Computed values

At the MACE-MPA-0 (machine-learned potential) level, I substituting for Te in a sheet of GeTiTe3 (1 in 24) shows a substitution energy of 0.00 eV.
According to LDA, Pt_In in chalcopyrite silver indium selenide (1 out of 8) (remark: doubtful: it includes the strain energy of another functional's geometry) has a substitution energy of 2.17 eV.
According to PBEsol+D3(BJ)+SOC, Al_Nb in NbAu2 (P6/mmm, #191) (1 out of 9) (remark: doubtful) has a substitution energy of 0.83 eV.
At the PBEsol level, In_V in CaV2O5 (Pmmn, #59) (1 out of 8) (remark: not the ground state) shows a substitution energy of 2.68 eV.
At the HSE06 level, Sn_Ru in Ru2Cl5I (Amm2, #38) (1 out of 8) (remark: doubtful: it includes the strain energy of another functional's geometry) shows a substitution energy of -1.09 eV.
At the PBEsol level, Zn_Ga (site 1 of 3) in Ba2Pd3Ga4Sn (C222, #21) (1 out of 12) shows a substitution energy of 0.37 eV.
According to N12, As substituting for S in Ag2HgGeSTe3 (Cm) (1 in 4) (remark: doubtful: it includes the strain energy of another functional's geometry) has a substitution energy of 0.95 eV.
According to HSE06, Ge substituting for Ga (site 1 of 3) in GaAlAsSb (Cm) (1 in 9) (remark: doubtful: it includes the strain energy of another functional's geometry) has a substitution energy of 1.40 eV.